Computed values

the reaction Sc(Me-amd)3(g) + 3 SiH2I2(g) → ScSi(s) + 2 SiHI3(g) + 4 C2H2(g) + 4 HCN(g) + 19/2 H2(g) + N2(g), Me-amd: N,N'-dimethylacetamidinate / optB88-vdW//rev-vdW-DF2 (remark: this method missed its lab check, putting depositions too far uphill) / ΔE_elec of reaction 20.32 eV / ΔG_rxn (200 °C, each gas at 1 bar) 7.16 eV / ΔG_rxn (300 °C, each gas at 1 bar) 4.91 eV / ΔG_rxn (400 °C, each gas at 1 bar) 2.64 eV
clean MgO(100) surface, surface O atom (bonded to 4 Mg, and to Si of the adsorbate; 0.6 Å above the adsorbate-free surface's top heavy atom) beside intact adsorbed SiHCl3, coverage 0.71 per nm² / r2SCAN on r2SCAN+rVV10 geometries (remark: a bond of the surface opens) / Bader effective charge of oxygen in the ground state -1.68 e / atoms-in-molecules (AIM) charge on O with the core vacancy present and its charge counted -0.98 e
hydroxylated monoclinic HfO₂(-111) with terminal and bridging OH densities of 2.3 and 2.3 nm⁻² respectively, band of the Hf-F stretch of F bonded to Hf and W (mixed with the symmetric Hf-O stretch of OH bonded to two Hf; the higher in wavenumber of 2 such; 2 modes per cell) at the reacting site after the step O-H* + WF6 → O-WF5* + HF, 1.3 nm² cell / DFT (PBEsol) (remark: other bonds also changed, which the equation doesn't show; the product may have lower forms) / mean bond length ⟨r⟩ of the stretching bonds 2.100 angstrom
one NH₃ molecule on freestanding 1H-MoS₂ monolayer with a Mo-centred vacancy complex that removes all six bonded S, at the transition state for passing through / rev-vdW-DF2 on r2SCAN+rVV10 geometries (remark: the gas bonds to the opening on its way, and may stay there; the molecule can also react with the sheet) / largest antiparallel local magnetic moment (magnitude, within the PAW sphere) 0.25 Bohr magnetons / largest site-projected magnetic moment, absolute value within its PAW sphere 0.38 Bohr magnetons